First-principles data

## amorphous InGaZnO4 of low density (4.75 g/cm³), In atom (bonded to 5 O at 2.04 to 2.28 Å), defect-free, quenched sample 2
r2SCAN meta-GGA results
remark: such values missed their lab check, which had only other elements; a learned potential made the glass
¹¹⁵In quadrupolar coupling constant C_Q: -317 MHz
EFG asymmetry parameter η: 0.76

## amorphous oxide with a metal composition of In:Ga:Zn = 5:1:6, In atom (bonded to 6 O; to 5 O without the defect; 2.23 Å from the defect) at an O vacancy (charge +2; the missing O was bonded to 2 In and 2 Zn; nearest metals Zn at 1.9 Å, In at 2.2 Å, In at 2.3 Å, Zn at 2.6 Å and Ga at 3.2 Å)
r2SCAN meta-GGA results
remark: such values missed their lab check, which had only other elements; a learned potential made the glass
¹¹⁵In quadrupolar coupling constant C_Q: 315 MHz
EFG asymmetry parameter η: 0.53

## amorphous oxide with a metal composition of In:Ga:Zn = 3:1:2, In atom (neighbours O at 2.04, 2.10, 2.12 and 2.23 Å; H at 1.77 Å; nearest metal Zn at 2.99 Å; 1.77 Å from the defect) at an O vacancy holding one H (charge +1; as H on metal; the missing O was bonded to 4 In; nearest metals In at 2.0 Å, In at 2.3 Å, In at 2.4 Å, In at 2.4 Å and In at 3.4 Å)
HSE06 on r²SCAN geometries results
remark: such values missed their lab check, which had only other elements; a learned potential made the glass; the structure isn't a minimum in HSE06; includes a lasting rearrangement of the glass
¹¹⁵In quadrupolar coupling constant C_Q: -264 MHz
EFG asymmetry parameter η: 0.72

## amorphous In-Ga-Zn oxide (In:Ga:Zn = 2:1:1), In atom (bonded to 5 O; 2.78 Å from the defect) at an O vacancy (charge +2; the missing O was bonded to 3 In and 1 Zn; nearest metals In at 2.1 Å, In at 2.4 Å, Zn at 2.5 Å, In at 2.8 Å and Zn at 3.1 Å)
LAK on r²SCAN geometries results
remark: such values missed their lab check, which had only other elements; a learned potential made the glass; includes a lasting rearrangement of the glass
¹¹⁵In quadrupolar coupling constant C_Q: 230 MHz

## amorphous In-Ga-Zn oxide (In:Ga:Zn = 5:1:3), In atom (bonded to 5 O at 2.12 to 2.22 Å), defect-free, quenched sample 4
r2SCAN meta-GGA results
remark: such values missed their lab check, which had only other elements; a learned potential made the glass
¹¹⁵In quadrupolar coupling constant C_Q: -185 MHz
EFG asymmetry parameter η: 0.24

## amorphous oxide with a metal composition of In:Ga:Zn = 10:1:1, In atom (bonded to 6 O at 2.13 to 2.40 Å), quenched sample no. 4, free of defects
HSE06 on r²SCAN geometries results
remark: such values missed their lab check, which had only other elements; a learned potential made the glass
¹¹⁵In quadrupolar coupling constant C_Q: 209 MHz

## amorphous oxide with a metal composition of In:Ga:Zn = 1:1:4, In atom (with a share of the trapped electrons; neighbours O at 2.04, 2.17, 2.28 and 2.33 Å; nearest metal In at 2.77 Å; 4.16 Å from the defect) at interstitial H (charge -1; as a hydroxyl; nearest metals Ga at 2.5 Å, Zn at 2.7 Å, In at 2.8 Å, Ga at 3.4 Å and Zn at 3.6 Å)
r2SCAN meta-GGA results
remark: such values missed their lab check, which had only other elements; a learned potential made the glass; metals trap two of the electrons, and in HSE06 such forms are almost never as stable as charge +1; includes a lasting rearrangement of the glass
¹¹⁵In quadrupolar coupling constant C_Q: -308 MHz
EFG asymmetry parameter η: 0.19

## amorphous indium-zinc oxide (1:1 In:Zn), In atom (with a share of the trapped electrons; neighbours O at 2.04, 2.42 and 2.43 Å; H at 2.35 Å; nearest metal In at 2.82 Å; 2.22 Å from the defect) at an O vacancy holding one H (charge -1; as H on metal; the missing O was bonded to 1 In and 3 Zn; nearest metals Zn at 1.8 Å, Zn at 2.1 Å, In at 2.2 Å, Zn at 2.4 Å and Zn at 3.3 Å)
HSE06 on r²SCAN geometries results
remark: such values missed their lab check, which had only other elements; a learned potential made the glass; it may ionize in a larger cell; metals trap two of the electrons, and in HSE06 such forms are almost never as stable as charge +1
¹¹⁵In quadrupolar coupling constant C_Q: -552 MHz
EFG asymmetry parameter η: 0.45